Relaxed structures from a DFT study of a Ge dangling bond (backed by two Si and one Ge) near the interface of SiO2 on relaxed Si0.5Ge0.5(001)

They can include metastable forms and reference structures, such as a clean host or a free molecule. Learned potentials proposed many of the starting structures, and made any amorphous part.

A reaction's end (Ge47H5O72Si89, charge +1), relaxed in r2SCAN:
213
Lattice="11.1006 0 0 0 11.1006 0 0.0499 0.6202 30.3851" pbc="T T T"
O 10.473 5.53 0.125
O 5.649 9.25 0.201
O 10.993 0.349 0.306
Ge 6.672 1.223 0.493
Ge 1.678 7.331 0.474
O 3.643 10.837 0.506
Si 4.698 4.793 0.705
Si 6.659 6.275 0.722
Si 1.016 1.445 0.777
Si 9.948 10.282 0.79
Si 9.553 4.433 0.889
Si 6.128 8.428 1.509
Si 2.759 0.284 1.814
Si 2.786 5.681 1.841
Ge 5.633 2.945 1.915
Ge 0.109 8.571 1.925
Si 8.256 0.198 2.017
Ge 10.992 2.996 2.087
Si 8.229 5.637 2.322
H 4.816 7.934 2.368
Ge 4.131 1.589 3.282
Si 1.431 4.34 3.323
Si 7.021 9.789 3.299
Si 1.53 9.901 3.299
Ge 9.747 7.175 3.351
Ge 9.609 1.571 3.464
Si 6.951 4.161 3.542
Ge 3.969 6.938 3.491
Ge 5.526 11.183 4.642
Ge 0.039 0.123 4.704
Si 2.788 2.974 4.715
Ge 0.024 5.702 4.726
Ge 5.556 5.624 4.811
Si 8.382 8.522 4.759
Si 2.776 8.556 4.784
Si 8.329 2.911 4.929
Ge 1.431 1.556 6.108
Ge 1.415 7.098 6.15
Ge 7.003 7.1 6.129
Si 4.17 9.879 6.136
Si 9.728 9.882 6.14
Ge 6.933 1.45 6.162
Si 4.101 4.298 6.178
Si 9.729 4.339 6.168
Ge 5.546 2.926 7.533
Ge 0.038 2.964 7.529
Si 2.764 5.683 7.54
Si 8.345 5.683 7.53
Ge 0.012 8.519 7.549
Ge 5.58 8.521 7.517
Si 2.789 11.236 7.505
Si 8.348 11.203 7.535
Ge 4.129 1.532 8.931
Ge 9.709 1.537 8.902
Si 1.423 4.321 8.93
Si 6.984 4.305 8.903
Ge 4.151 7.098 8.895
Ge 9.685 7.093 8.93
Si 1.443 9.88 8.92
Si 6.986 9.867 8.921
Si 2.789 2.969 10.302
Si 8.358 2.95 10.283
Ge 5.559 5.675 10.28
Ge 11.096 5.66 10.308
Si 2.8 8.503 10.296
Si 8.316 8.508 10.3
Ge 0.03 11.239 10.313
Ge 5.581 11.238 10.31
Ge 1.445 1.581 11.714
Ge 7.005 1.574 11.704
Si 4.148 4.327 11.679
Si 9.692 4.293 11.699
Ge 1.433 7.065 11.677
Ge 6.955 7.095 11.688
Si 4.169 9.865 11.675
Si 9.683 9.865 11.655
Si 8.311 5.66 13.042
Ge 11.068 8.47 13.003
Si 2.843 11.252 13.043
Ge 0.027 2.992 13.129
Ge 5.6 3.038 13.072
Si 2.77 5.635 13.089
Ge 5.534 8.496 13.098
Si 8.367 11.233 13.068
Si 1.387 9.873 14.279
Ge 4.254 1.571 14.435
Ge 9.705 6.992 14.422
Si 7.023 9.839 14.424
Ge 9.699 1.567 14.487
Si 6.936 4.441 14.523
Ge 4.069 7.077 14.477
Si 1.451 4.311 14.577
Si 2.622 8.511 15.733
Si 8.321 3.031 15.815
Si 8.381 8.455 15.773
Ge 0.075 11.204 15.78
Ge 5.708 11.235 15.823
Si 2.823 2.858 15.905
Ge 0.051 5.733 15.975
Ge 5.511 5.83 15.97
Ge 3.743 10.244 16.871
Si 2.002 0.837 16.976
Si 10.185 9.396 16.962
Si 0.833 7.75 17.099
Si 7.129 1.559 17.161
Ge 9.819 4.152 17.34
Si 4.217 4.257 17.257
Si 6.948 7.313 17.271
H 10.811 3.079 17.81
O 8.365 0.909 18.057
O 7.635 6.194 18.222
O 6.367 8.455 18.31
H 3.932 9.862 18.331
Si 5.49 2.629 18.423
O 3.268 5.074 18.368
O 9.784 9.824 18.506
O 1.817 0.732 18.634
O 1.059 7.655 18.745
O 4.318 1.545 18.816
Si 8.8 5.463 19.068
Si 8.897 10.99 19.195
O 0.867 5.19 19.531
Si 2.878 1.544 19.555
O 2.213 2.997 19.609
Si 2.349 4.578 19.614
O 9.83 6.611 19.595
O 6.16 3.105 19.821
Si 0.329 6.689 19.823
Si 6.535 9.09 19.795
O 7.567 10.327 19.844
O 9.829 0.667 20.286
O 5.088 9.611 20.337
O 8.103 4.776 20.366
Si 6.665 4.217 20.864
O 5.543 5.381 20.909
O 7.056 7.964 20.858
O 3.146 1.018 21.042
O 2.961 4.984 21.045
O 3.857 7.412 21.085
O 0.669 7.143 21.33
Si 4.168 5.899 21.565
Si 4.293 8.894 21.564
Si 10.386 11.388 21.766
O 3.001 9.724 22.037
O 9.897 9.867 21.981
O 0.886 11.403 22.026
Si 2.483 11.253 22.222
O 6.831 3.488 22.284
Si 6.821 7.945 22.465
O 5.394 8.684 22.76
O 9.707 1.253 22.859
Si 0.524 6.897 22.916
O 6.843 6.434 23.024
O 4.181 5.801 23.181
O 11.007 5.447 23.27
O 7.98 8.689 23.263
Si 9.518 9.098 23.338
O 10.585 7.934 23.56
O 3.014 0.663 23.662
O 1.944 7.072 23.655
Si 6.492 3.061 23.798
O 5.076 2.303 23.898
Si 9.196 1.963 24.209
O 9.694 3.472 24.155
O 7.585 1.978 24.287
Si 3.194 6.336 24.35
Si 10.073 4.975 24.501
Si 7.145 5.919 24.533
O 9.579 10.031 24.62
Si 3.983 1.433 24.704
O 6.533 4.423 24.698
O 8.746 5.873 24.705
O 2.737 5.07 25.231
O 3.938 7.404 25.305
O 3.073 2.477 25.529
O 9.759 1.28 25.57
O 6.521 6.984 25.594
O 4.677 11.526 25.782
O 10.888 5.034 25.892
Si 10.13 10.838 25.859
O 0.637 10.665 26.002
Si 3.143 3.905 26.256
Si 5.187 7.586 26.314
O 5.255 9.146 26.765
O 4.585 4.182 26.934
Si 4.488 10.548 27.065
O 9.458 10.236 27.211
O 2.902 10.293 27.283
Si 1.428 10.907 27.394
O 2.135 3.876 27.495
Si 10.62 5.017 27.472
O 1.364 1.379 27.71
O 4.976 6.701 27.66
O 9.114 5.533 27.803
O 10.809 3.518 28.099
Si 5.152 5.148 28.089
O 0.571 6.053 28.162
Si 1.187 2.861 28.287
O 6.695 4.687 28.259
O 4.993 11.231 28.472
Si 10.148 9.689 28.562
O 0.617 10.138 28.572
O 10.183 8.093 28.758
Si 7.982 5.368 28.935
Si 0.162 7.04 29.377
O 4.408 4.995 29.529
O 7.458 6.769 29.621
H 7.469 2.359 29.662
O 1.627 2.836 29.84
O 9.328 10.322 29.803
O 8.597 4.43 30.127
Si 5.119 11.322 30.097
H 2.808 8.919 30.379

A reaction's end (Ge47H5O72Si89, charge +1), relaxed in r2SCAN:
213
Lattice="11.1006 0 0 0 11.1006 0 0.0499 0.6202 30.3851" pbc="T T T"
H 2.719 8.383 0.048
O 3.649 0.178 0.219
O 10.52 5.531 0.177
O 11.051 0.304 0.414
Ge 6.766 1.188 0.503
Ge 1.719 7.323 0.502
O 5.249 9.305 0.491
Si 4.707 4.792 0.691
Si 6.59 6.356 0.709
Si 0.913 1.569 0.756
Si 9.954 10.261 0.843
Si 9.516 4.483 0.9
Si 2.908 0.683 1.582
Si 5.816 8.351 1.709
Ge 5.706 2.957 1.887
Si 2.868 5.731 1.891
Ge 0.057 8.482 1.922
Si 8.264 0.156 2.076
Ge 10.934 3.055 2.143
Si 8.164 5.682 2.3
H 2.27 10.488 2.435
Ge 4.24 7.179 3.239
Ge 4.227 1.635 3.314
Si 1.458 4.383 3.312
Si 6.988 9.734 3.305
Ge 9.703 7.141 3.389
Ge 9.59 1.572 3.492
Si 1.302 9.687 3.526
Si 6.953 4.19 3.557
Si 2.794 2.993 4.703
Ge 0.032 5.697 4.74
Ge 5.555 11.159 4.663
Ge 11.091 0.151 4.785
Ge 5.514 5.68 4.753
Si 2.875 8.477 4.765
Si 8.361 8.518 4.788
Si 8.319 2.927 4.945
Ge 1.461 1.566 6.119
Ge 1.439 7.097 6.143
Ge 6.991 7.072 6.131
Si 4.162 9.883 6.141
Ge 6.927 1.463 6.177
Si 4.115 4.332 6.152
Si 9.737 4.338 6.182
Si 9.696 9.867 6.186
Ge 0.047 2.963 7.536
Ge 5.54 2.95 7.526
Si 2.768 5.677 7.543
Si 8.349 5.683 7.54
Ge 0.031 8.517 7.549
Ge 5.584 8.518 7.512
Si 2.797 11.236 7.521
Si 8.331 11.211 7.562
Ge 4.137 1.545 8.931
Ge 9.715 1.539 8.911
Si 1.427 4.322 8.937
Si 6.986 4.307 8.908
Ge 4.152 7.1 8.894
Ge 9.695 7.095 8.93
Si 1.446 9.882 8.929
Si 6.975 9.864 8.932
Si 2.792 2.971 10.307
Si 8.361 2.953 10.288
Ge 5.561 5.679 10.28
Ge 11.099 5.661 10.312
Si 2.804 8.502 10.3
Si 8.32 8.509 10.3
Ge 0.032 11.24 10.322
Ge 5.579 11.243 10.316
Ge 1.448 1.584 11.718
Ge 7.009 1.573 11.707
Si 4.151 4.33 11.68
Si 9.695 4.295 11.703
Ge 1.436 7.065 11.68
Ge 6.959 7.097 11.687
Si 4.169 9.867 11.678
Si 9.683 9.865 11.659
Si 8.312 5.663 13.042
Ge 11.069 8.47 13.004
Si 2.844 11.253 13.045
Ge 0.029 2.993 13.131
Ge 5.602 3.039 13.072
Si 2.773 5.635 13.091
Ge 5.538 8.497 13.097
Si 8.369 11.233 13.072
Si 1.387 9.877 14.277
Ge 4.258 1.57 14.434
Ge 9.705 6.994 14.423
Si 7.025 9.837 14.426
Ge 9.701 1.568 14.488
Si 6.937 4.442 14.521
Ge 4.072 7.077 14.475
Si 1.454 4.311 14.578
Si 2.624 8.513 15.726
Si 8.319 3.031 15.812
Si 8.383 8.455 15.778
Ge 0.076 11.207 15.781
Ge 5.711 11.232 15.823
Si 2.826 2.855 15.903
Ge 0.051 5.733 15.972
Ge 5.511 5.829 15.967
Ge 3.744 10.244 16.869
Si 2.004 0.835 16.978
Si 10.185 9.402 16.966
Si 0.833 7.754 17.086
Si 7.131 1.558 17.16
Ge 9.815 4.152 17.335
Si 4.221 4.252 17.251
Si 6.945 7.314 17.271
H 10.805 3.079 17.808
O 8.371 0.921 18.062
O 7.621 6.191 18.226
O 3.261 5.073 18.349
O 6.365 8.46 18.306
H 3.93 9.857 18.328
Si 5.491 2.622 18.423
O 9.791 9.838 18.511
O 1.819 0.727 18.637
O 1.064 7.655 18.73
O 4.319 1.544 18.828
Si 8.794 5.464 19.062
Si 8.9 11.001 19.201
O 0.854 5.184 19.499
Si 2.875 1.543 19.56
O 2.21 2.997 19.602
Si 2.339 4.578 19.592
O 9.826 6.618 19.576
O 6.184 3.089 19.813
Si 0.326 6.686 19.797
Si 6.529 9.102 19.788
O 7.565 10.336 19.838
O 9.821 0.674 20.305
O 5.082 9.628 20.323
O 8.107 4.78 20.368
Si 6.671 4.208 20.856
O 5.536 5.361 20.886
O 7.045 7.981 20.858
O 2.945 5 21.019
O 3.131 1.026 21.052
O 3.875 7.415 21.057
O 0.676 7.134 21.302
Si 4.166 5.899 21.536
Si 4.283 8.902 21.543
Si 10.376 11.396 21.788
O 2.974 9.713 22.003
O 9.885 9.874 21.996
O 0.876 11.408 22.049
Si 2.474 11.243 22.224
O 6.836 3.481 22.279
Si 6.799 7.967 22.463
O 5.375 8.713 22.75
O 9.701 1.26 22.887
Si 0.499 6.859 22.878
O 6.797 6.451 23.007
O 4.169 5.796 23.149
O 10.961 5.409 23.198
O 7.958 8.702 23.272
Si 9.507 9.077 23.337
O 10.545 7.882 23.516
O 1.906 7.017 23.643
O 3.03 0.616 23.668
Si 6.482 3.054 23.79
O 5.087 2.257 23.881
O 7.606 2.023 24.315
Si 9.215 1.957 24.256
O 9.794 3.438 24.283
Si 3.174 6.3 24.322
Si 10.066 4.99 24.477
Si 7.094 5.906 24.505
O 8.693 5.82 24.64
O 9.621 9.968 24.643
Si 4.002 1.391 24.704
O 6.456 4.423 24.674
O 2.76 5.011 25.189
O 3.902 7.376 25.279
O 3.088 2.425 25.539
O 9.743 1.22 25.598
O 6.489 6.961 25.587
O 10.881 5.245 25.849
O 4.718 11.502 25.785
Si 10.151 10.789 25.88
O 0.662 10.644 26.03
Si 3.146 3.866 26.243
Si 5.145 7.551 26.296
O 5.216 9.106 26.744
O 4.576 4.133 26.949
Si 4.527 10.535 27.076
O 9.479 10.192 27.234
Si 10.58 5.124 27.419
O 2.935 10.394 27.358
Si 1.432 10.935 27.426
O 2.101 3.875 27.451
O 4.915 6.67 27.64
O 1.271 1.405 27.725
O 9.083 5.647 27.781
O 10.722 3.576 27.929
Si 5.13 5.127 28.087
Si 1.079 2.915 28.213
O 0.561 6.072 28.184
O 6.69 4.729 28.254
O 5.156 11.13 28.473
Si 10.169 9.695 28.602
O 0.638 10.143 28.602
O 10.193 8.107 28.842
Si 7.961 5.451 28.923
Si 0.186 7.047 29.42
O 4.394 4.957 29.527
O 7.425 6.841 29.617
H 7.593 2.34 29.696
O 1.405 2.97 29.793
O 9.35 10.368 29.823
O 8.599 4.502 30.096
Si 5.167 11.341 30.089

A reaction's end (Ge47H5O72Si89, charge +1), relaxed in r2SCAN:
213
Lattice="11.1006 0 0 0 11.1006 0 0.0499 0.6202 30.3851" pbc="T T T"
O 10.456 5.53 0.096
O 10.97 0.373 0.311
Ge 1.664 7.338 0.445
O 5.361 9.182 0.394
O 3.55 10.974 0.438
Ge 6.665 1.133 0.489
Si 4.388 4.511 0.729
Si 0.989 1.468 0.798
H 5.571 5.674 0.805
Si 6.975 6.547 0.797
Si 9.944 10.286 0.796
Si 9.581 4.43 0.906
Si 5.857 8.385 1.736
Si 2.726 0.317 1.821
Ge 5.648 2.868 1.911
Si 2.754 5.755 1.898
Ge 0.123 8.586 1.917
Si 8.252 0.173 2.038
Ge 11.004 3.016 2.114
Si 8.327 5.626 2.386
Ge 4.245 7.168 3.197
Ge 4.124 1.576 3.311
Si 6.998 9.785 3.327
Si 1.547 9.903 3.299
Si 1.431 4.376 3.352
Ge 9.793 7.215 3.397
Ge 9.603 1.577 3.461
Si 6.919 4.189 3.522
Ge 0.047 0.129 4.699
Ge 5.541 0.095 4.674
Si 2.797 2.997 4.723
Ge 5.513 5.69 4.733
Si 2.872 8.531 4.684
Ge 0.047 5.727 4.769
Si 8.377 8.537 4.779
Si 8.317 2.933 4.906
Ge 1.437 1.566 6.102
Si 4.125 4.342 6.148
Ge 1.491 7.137 6.113
Ge 6.999 7.085 6.111
Si 4.168 9.874 6.12
Si 9.741 9.895 6.142
Ge 6.942 1.478 6.168
Si 9.723 4.351 6.165
Ge 0.039 2.972 7.52
Ge 5.554 2.961 7.519
Si 2.783 5.699 7.529
Si 8.345 5.692 7.529
Ge 0.051 8.529 7.521
Ge 5.589 8.524 7.501
Si 2.796 11.239 7.495
Si 8.359 11.219 7.533
Ge 4.14 1.547 8.909
Ge 9.718 1.548 8.903
Si 1.432 4.335 8.913
Si 6.991 4.316 8.907
Ge 4.165 7.108 8.892
Ge 9.709 7.107 8.904
Si 1.453 9.891 8.917
Si 6.993 9.874 8.907
Si 2.796 2.977 10.287
Si 8.365 2.958 10.283
Ge 5.567 5.686 10.281
Ge 11.105 5.669 10.296
Si 2.81 8.511 10.291
Si 8.332 8.517 10.282
Ge 0.039 11.247 10.311
Ge 5.588 11.248 10.295
Si 9.691 9.87 11.649
Ge 1.455 1.59 11.708
Ge 7.011 1.577 11.699
Si 4.153 4.332 11.672
Si 9.702 4.302 11.693
Ge 1.441 7.071 11.67
Ge 6.972 7.106 11.679
Si 4.179 9.874 11.667
Si 8.319 5.666 13.037
Ge 11.074 8.474 12.999
Si 2.851 11.258 13.037
Ge 0.034 2.998 13.124
Ge 5.604 3.042 13.066
Si 2.776 5.639 13.085
Ge 5.544 8.503 13.09
Si 8.373 11.235 13.064
Si 1.395 9.877 14.274
Ge 4.26 1.575 14.432
Ge 9.711 6.995 14.421
Si 7.03 9.84 14.423
Ge 9.706 1.57 14.482
Si 6.943 4.444 14.518
Ge 4.078 7.081 14.471
Si 1.457 4.314 14.575
Si 2.627 8.513 15.73
Si 8.324 3.031 15.811
Si 8.384 8.453 15.776
Ge 0.081 11.206 15.778
Ge 5.713 11.236 15.82
Si 2.826 2.858 15.903
Ge 0.056 5.734 15.975
Ge 5.515 5.83 15.967
Ge 3.75 10.245 16.87
Si 2.008 0.836 16.979
Si 10.191 9.396 16.958
Si 0.839 7.75 17.098
Si 7.132 1.558 17.16
Ge 9.822 4.15 17.337
Si 4.22 4.255 17.253
Si 6.952 7.307 17.278
H 10.815 3.077 17.806
O 8.364 0.907 18.061
O 7.633 6.181 18.227
O 6.376 8.444 18.326
H 3.941 9.86 18.33
Si 5.491 2.626 18.421
O 3.271 5.071 18.367
O 9.789 9.822 18.502
O 1.823 0.73 18.638
O 1.058 7.654 18.747
O 4.323 1.544 18.828
Si 8.802 5.454 19.071
Si 8.902 10.986 19.194
O 0.87 5.188 19.532
Si 2.881 1.542 19.563
O 2.216 2.996 19.614
Si 2.353 4.576 19.613
O 9.83 6.606 19.596
O 6.165 3.106 19.816
Si 0.328 6.687 19.823
Si 6.544 9.084 19.808
O 7.577 10.321 19.851
O 9.839 0.659 20.284
O 5.096 9.607 20.347
O 8.108 4.77 20.376
Si 6.668 4.21 20.866
O 5.55 5.378 20.918
O 7.062 7.966 20.883
O 2.965 4.985 21.043
O 3.139 1.019 21.054
O 3.869 7.409 21.1
O 0.662 7.137 21.333
Si 4.173 5.893 21.571
Si 4.299 8.893 21.573
Si 10.387 11.38 21.767
O 3.001 9.718 22.038
O 9.884 9.864 21.987
O 0.885 11.388 22.041
Si 2.484 11.245 22.232
O 6.816 3.473 22.285
Si 6.819 7.949 22.488
O 5.394 8.696 22.777
O 9.71 1.253 22.853
Si 0.515 6.892 22.919
O 6.819 6.44 23.054
O 4.176 5.782 23.187
O 10.989 5.448 23.278
O 7.98 8.683 23.295
Si 9.518 9.099 23.35
O 10.588 7.937 23.569
O 3.02 0.641 23.678
O 1.937 7.053 23.656
Si 6.487 3.041 23.8
O 5.071 2.284 23.92
O 9.648 3.481 24.13
Si 9.187 1.96 24.199
O 7.577 1.948 24.279
Si 3.183 6.312 24.351
Si 10.047 4.972 24.5
Si 7.128 5.904 24.553
O 9.595 10.041 24.626
Si 3.983 1.409 24.726
O 6.537 4.399 24.704
O 8.731 5.882 24.721
O 2.724 5.043 25.228
O 3.919 7.376 25.317
O 9.767 1.297 25.563
O 3.07 2.453 25.551
O 6.493 6.935 25.643
O 4.675 11.514 25.819
O 10.852 4.998 25.899
Si 10.137 10.856 25.864
O 0.642 10.686 26.02
Si 3.139 3.888 26.261
Si 5.157 7.559 26.336
O 5.241 9.119 26.768
O 4.588 4.179 26.931
Si 4.484 10.52 27.092
O 9.455 10.263 27.215
O 2.895 10.283 27.308
Si 1.429 10.912 27.418
O 2.138 3.873 27.508
Si 10.591 4.999 27.478
O 1.378 1.38 27.749
O 4.914 6.698 27.699
O 9.078 5.496 27.825
O 10.804 3.509 28.117
Si 5.097 5.145 28.112
O 0.542 6.053 28.139
Si 1.188 2.866 28.31
O 6.637 4.744 28.38
O 5.01 11.142 28.519
Si 10.137 9.699 28.563
O 0.607 10.14 28.586
O 10.165 8.098 28.734
Si 7.972 5.392 28.989
Si 0.147 7.046 29.354
O 4.275 4.936 29.51
H 7.428 2.304 29.65
O 7.526 6.846 29.648
O 9.319 10.319 29.811
O 1.617 2.864 29.867
Si 5.049 11.26 30.149
O 8.56 4.45 30.186
H 2.791 8.923 30.346

A reaction's end (Ge47H5O72Si89, charge +1), relaxed in HSE06:
213
Lattice="11.1006 0 0 0 11.1006 0 0.0499 0.6202 30.3851" pbc="T T T"
H 2.761 8.291 0.004
O 10.462 5.546 0.156
O 5.634 9.243 0.229
O 10.985 0.341 0.332
Ge 6.676 1.215 0.497
Ge 1.68 7.327 0.491
O 3.645 10.843 0.514
Si 4.704 4.8 0.727
Si 1.008 1.441 0.771
Si 6.66 6.273 0.753
Si 9.948 10.269 0.806
Si 9.55 4.438 0.908
Si 6.123 8.426 1.532
Si 2.757 0.291 1.812
Ge 5.639 2.94 1.92
Si 2.79 5.681 1.859
Ge 0.113 8.566 1.942
Si 8.255 0.192 2.026
Ge 10.998 2.997 2.092
Si 8.231 5.634 2.344
H 4.803 7.95 2.381
Ge 4.13 1.593 3.287
Si 1.436 4.339 3.332
Si 7.024 9.788 3.312
Si 1.533 9.908 3.304
Ge 9.748 7.176 3.366
Ge 9.61 1.571 3.466
Ge 3.969 6.942 3.506
Si 6.953 4.154 3.551
Ge 5.526 11.184 4.644
Ge 0.041 0.124 4.707
Si 2.791 2.976 4.722
Ge 0.027 5.7 4.733
Ge 5.563 5.623 4.818
Si 8.384 8.525 4.771
Si 2.777 8.566 4.791
Si 8.332 2.909 4.936
Ge 1.433 1.557 6.112
Ge 7.007 7.1 6.135
Si 4.172 9.884 6.142
Si 9.731 9.886 6.145
Ge 6.934 1.448 6.165
Si 4.102 4.302 6.181
Si 9.73 4.339 6.172
Ge 1.418 7.102 6.154
Ge 5.549 2.929 7.533
Ge 0.04 2.966 7.531
Si 2.767 5.686 7.542
Si 8.348 5.682 7.534
Ge 5.582 8.523 7.518
Si 2.791 11.239 7.509
Si 8.351 11.203 7.538
Ge 0.013 8.522 7.552
Ge 4.13 1.535 8.933
Ge 9.711 1.54 8.903
Si 1.427 4.324 8.93
Si 6.987 4.307 8.903
Ge 4.152 7.101 8.896
Ge 9.687 7.096 8.932
Si 1.447 9.882 8.92
Si 6.989 9.868 8.922
Si 2.791 2.974 10.302
Si 8.36 2.954 10.281
Ge 5.562 5.677 10.278
Ge 11.1 5.663 10.306
Si 2.802 8.507 10.296
Si 8.316 8.51 10.3
Ge 0.034 11.242 10.312
Ge 5.584 11.239 10.308
Si 9.684 9.868 11.65
Ge 1.447 1.584 11.715
Ge 7.008 1.576 11.7
Si 4.149 4.331 11.675
Si 9.693 4.297 11.694
Ge 1.437 7.068 11.675
Ge 6.956 7.098 11.689
Si 4.17 9.868 11.672
Si 8.314 5.661 13.037
Ge 11.069 8.474 12.998
Si 2.847 11.253 13.039
Ge 0.027 2.998 13.124
Ge 5.601 3.042 13.064
Si 2.774 5.638 13.085
Ge 5.532 8.5 13.097
Si 8.371 11.235 13.059
Si 1.392 9.875 14.273
Ge 4.256 1.575 14.428
Ge 9.705 6.997 14.416
Si 7.027 9.844 14.414
Ge 9.698 1.57 14.479
Si 6.94 4.441 14.515
Ge 4.066 7.081 14.478
Si 1.452 4.319 14.569
Si 2.615 8.516 15.732
Si 8.321 3.032 15.807
Si 8.381 8.462 15.764
Ge 0.081 11.21 15.764
Ge 5.714 11.241 15.812
Si 2.823 2.864 15.888
Ge 0.049 5.739 15.965
Ge 5.516 5.83 15.96
Si 10.185 9.408 16.949
Ge 3.745 10.254 16.857
Si 2.009 0.847 16.959
Si 0.823 7.756 17.095
Si 7.128 1.566 17.158
Si 4.217 4.255 17.239
Ge 9.827 4.148 17.327
Si 6.954 7.313 17.26
H 10.818 3.072 17.794
O 8.351 0.926 18.073
O 7.659 6.197 18.196
O 3.273 5.071 18.349
O 6.369 8.445 18.302
H 3.936 9.876 18.319
Si 5.48 2.63 18.408
O 9.783 9.85 18.485
O 1.816 0.749 18.614
O 1.037 7.654 18.74
O 4.311 1.544 18.79
Si 8.801 5.453 19.056
Si 8.893 10.997 19.194
Si 2.879 1.549 19.539
O 0.874 5.187 19.507
O 2.227 3.004 19.604
Si 2.357 4.583 19.597
O 9.829 6.587 19.606
O 6.13 3.11 19.81
Si 0.326 6.677 19.818
Si 6.532 9.085 19.782
O 7.571 10.315 19.831
O 9.819 0.661 20.297
O 8.086 4.759 20.337
O 5.086 9.611 20.314
Si 6.655 4.207 20.852
O 5.542 5.375 20.926
O 7.043 7.966 20.851
O 3.15 1.024 21.024
O 2.963 5.002 21.022
O 3.871 7.421 21.086
O 0.67 7.114 21.328
Si 4.296 8.908 21.549
Si 4.165 5.907 21.563
Si 10.396 11.397 21.772
O 3.004 9.738 22.017
O 9.931 9.874 22.001
O 0.896 11.428 22.014
Si 2.491 11.266 22.209
O 6.837 3.471 22.264
Si 6.813 7.967 22.456
O 5.396 8.719 22.745
O 9.721 1.253 22.872
Si 0.511 6.876 22.912
O 6.827 6.463 23.028
O 4.153 5.806 23.175
O 7.976 8.717 23.235
O 10.999 5.428 23.271
Si 9.519 9.091 23.335
O 10.555 7.901 23.538
O 3.023 0.667 23.65
O 1.919 7.064 23.669
Si 6.499 3.055 23.78
O 5.105 2.262 23.882
Si 9.217 1.954 24.228
O 9.763 3.444 24.219
O 7.61 2.006 24.289
Si 3.181 6.34 24.353
Si 10.075 4.97 24.512
Si 7.125 5.915 24.521
O 9.579 9.983 24.643
Si 3.996 1.425 24.695
O 6.497 4.425 24.663
O 8.723 5.83 24.685
O 2.749 5.078 25.247
O 3.936 7.409 25.296
O 3.107 2.493 25.508
O 9.744 1.236 25.581
O 6.512 6.973 25.594
O 4.664 11.52 25.79
O 10.875 5.103 25.905
Si 10.122 10.801 25.873
O 0.627 10.63 26.013
Si 3.154 3.906 26.26
Si 5.181 7.584 26.309
O 5.248 9.142 26.759
O 4.58 4.183 26.966
Si 4.482 10.54 27.069
O 9.453 10.214 27.23
O 2.898 10.289 27.293
Si 1.422 10.894 27.395
O 2.128 3.855 27.481
Si 10.611 5.025 27.481
O 1.35 1.368 27.686
O 4.97 6.704 27.655
O 9.11 5.538 27.831
O 10.797 3.509 28.06
Si 5.149 5.16 28.107
O 0.57 6.029 28.201
Si 1.169 2.848 28.263
O 6.69 4.7 28.282
O 4.993 11.209 28.481
Si 10.152 9.678 28.577
O 0.615 10.139 28.583
O 10.198 8.085 28.765
Si 7.978 5.375 28.961
Si 0.162 7.031 29.399
O 4.412 5.027 29.549
H 7.474 2.356 29.666
O 7.453 6.769 29.653
O 1.594 2.818 29.82
O 9.335 10.304 29.821
O 8.595 4.435 30.148
Si 5.116 11.311 30.105
